DFT results

- Ag3Cu3Sn2 (Pmm2): PET-OMAD-S (machine-learned potential) shear modulus (Hill average) 34.96 GPa, Young's modulus (Hill average) 94.11 GPa
- Ge₅Se₂Te₃ (R-3m): DFT-HSE06 computed smallest direct gap 0.549 eV
- epsilon-FeSi (P213), -1.5% uniaxial strain along [111]: HSEsol (remark: doubtful: the step to a band edge, which was taken from another method's bands, may not hold here) computed band gap 1.31 eV [experimental value: unstrained FeSi (B20 (ε), P213): band gap = 0.05 eV]
- NiFeP (P-62m): DFT (LDA) computed band gap 0.00 eV
- Sn₂AgAu (P-3m1): PET-MAD-S 1.6 (machine-learned potential) volume 23.2 Å³/atom
- PbBaO₂S (P4/mmm): DFT-PBE (remark: doubtful) density of states within about 0.2 eV of the Fermi level 0.277 states/eV per atom
- Ir₃LaGeSi (P-6m2): RPBE density of states within about 0.4 eV of the Fermi level 0.285 states/eV per atom
- Nb₃TaO₈ (C2/m), uniaxial [100] strain of +2%: revPBE density of states within about 0.4 eV of the Fermi level 0.460 states/eV per atom
- AlB₃N₄ (P-6m2): PBE+D3(BJ) lattice constant a 2.710 Å, density 2.248 g/cm³, mean distance to the nearest neighbour 1.564 Å, shortest distance from Al to its first shell of neighbours 1.564 Å, longest distance from Al to its first shell of neighbours 1.564 Å
- Sc₂YN₃ (P4/mmm), +0.75% equibiaxial strain in (100): DFT (LDA) volume 12.1 Å³/atom
- ScGe2TaS6 (Fm-3m): PET-OMat-S (machine-learned potential) lowest optical phonon at the zone centre (negative if imaginary) -196.7 cm⁻¹
- CsBiF₆ (cesium hexafluorobismuthate) (R-3): HSE06@PBE computed band gap 5.07 eV